Computed values

compound  space group  theory  density of states at the Fermi energy [per eV per atom]
Sc<sub>20</sub>Si<sub>12</sub>C  P2/m, monoclinic  r2SCAN  0.54
Ca<sub>2</sub>Ni<sub>3</sub>CuSn<sub>4</sub>  P-4m2, tetragonal  r2SCAN  0.48
Mg<sub>5</sub>PdAu<sub>6</sub>  Immm, orthorhombic  r2SCAN  0.29
VMn<sub>2</sub>Co  P4/mmm, tetragonal  r2SCAN  0.53
LaRu2Ga3  P6/mmm  r2SCAN  0.81
GdZn<sub>12</sub>  I4/mmm, tetragonal  r2SCAN  0.18
CrCoIrAl  F-43m  r2SCAN  0.33
Y<sub>3</sub>GaN<sub>2</sub>  P6<sub>3</sub>/mmc, hexagonal  r2SCAN  0.33
Sc<sub>2</sub>WCo<sub>5</sub>B<sub>2</sub>  P4/mbm, tetragonal  r2SCAN  0.34
SrCa<sub>2</sub>Ag<sub>2</sub>Ge<sub>2</sub>  R-3m, rhombohedral  r2SCAN  0.12
CsReBr6  C2/c  r²SCAN+rVV10  0.48
Nb<sub>9</sub>Ni<sub>4</sub>Ge  I4/mcm, tetragonal  r2SCAN  0.93